Simulation summary

crystal & space group & system & functional & remark & result \\
\hline
PbHg2ZnTe4 & R3m & - & PET-OMAD-S (machine-learned potential) & without LO-TO splitting & top zone-centre optical mode 168 1/cm \\
Sb$_7$AlN$_4$P$_4$ & P3m1, trigonal & in the In$_7$AlN$_4$P$_4$ lattice & LDA & - & D(E) averaged from about 0.4 eV below to about 0.4 eV above E$_F$ 0.341 states/eV per atom \\
ZrPt$_2$S$_6$ & C2/m, monoclinic & - & r²SCAN+D3(BJ) & - & m$_h$* (harmonic average over directions) 1.870 mₑ \\
Cd3SbBr3 & Pm-3m & -1.2% biaxial strain in the (111) plane & HSE06 & - & calculated electronic band gap 0.00 eV \\
LaFe$_3$O$_4$ & Pm$\bar{3}$n, cubic & - & HSE06 & - & magnetization M 1.39 μB per atom \\
RbAg2AuS2 & C2/m & C2/m order with 67% unlike pairs & HSE06 & - & average volume per atom 30.9 Å³/atom \\
ordered Hf$_{0.5}$Zr$_{0.5}$S$_{0.25}$Se$_{1.75}$ & P3m1, trigonal & - & PET-OMat-S (machine-learned potential) & doubtful: it includes the strain energy of another functional's geometry & ΔE$_f$ -1.37 eV per atom \\
UFe2Si2 & I4/mmm & (001) in-plane biaxial strain of +1.5% & TM & doubtful & ΔE vs. the undeformed cell 3.382 meV/atom; avg. in-plane stress (+ = tension) 3.895 GPa \\
Sc$_3$TaCo$_4$ & P4/mmm, tetragonal & +2% (001) biaxial strain & r²SCAN & - & out-of-plane strain normal to (001) -2.222 % \\
Li$_2$CdSiS$_2$Se$_2$ & C2, monoclinic & - & mBJ & - & m$_h$* (harmonic average over directions) 1.614 mₑ \\
AlBN$_2$ & Pmm2, orthorhombic & under 2 GPa & r²SCAN+rVV10 & - & m$_h$* (harmonic average over directions) 1.315 mₑ \\
Pd3Co & P63/mmc & +0.75% biaxial strain in the (0001) plane & MEAM (force field) & - & average volume per atom 13.7 Å³/atom \\
RbTlP & C2/m & - & MN12-SX & - & calculated electronic band gap 0.17 eV \\
Ag$_7$Au$_2$Sn$_3$ & P3m1, trigonal & in the Ag$_7$Cu$_2$Sn$_3$ lattice & r²SCAN & - & D(E) averaged from about 0.4 eV below to about 0.4 eV above E$_F$ 0.299 states/eV per atom \\
Ag$_2$Zn$_2$F$_7$ & C2/m, monoclinic & - & SevenNet-l3i5 (machine-learned potential) & doubtful: it relaxed to a cell whose proportions differ from the given one's by over 8% & average volume per atom 17.2 Å³/atom \\
Ga$_4$NPAs$_2$ & Pmm2, orthorhombic & - & SOGGA11 & - & ΔE vs. P$\bar{4}$m2 order -6.477 meV/atom \\